With r²SCAN, we obtain for Nb3ZnN (Cmcm) a cell volume per atom of 14.4 Å³/atom.
With r²SCAN, we obtain for LiCo4O8 (R-3m) a cell volume per atom of 10.0 Å³/atom.
With r2SCAN+rVV10, we obtain for NaIn5Te8 (P-42m) a cell volume per atom of 36.9 Å³/atom.
Calculations on PmZn2Al2 (I4/mmm) with r²SCAN yield a cell volume per atom of 18.8 Å³/atom.
Calculations on MnNbO4 (P-1) with r²SCAN yield a cell volume per atom of 11.0 Å³/atom.
Calculations on Na4MgGe2Se6 (C2) with r²SCAN yield a cell volume per atom of 24.1 Å³/atom.
Calculations on MgAl2GeN4 (Pmn21) with r2SCAN+rVV10 yield a cell volume per atom of 11.0 Å³/atom.
With HSE06, we obtain for AgCuCdSnSe4 (I-4) a cell volume per atom of 26.5 Å³/atom.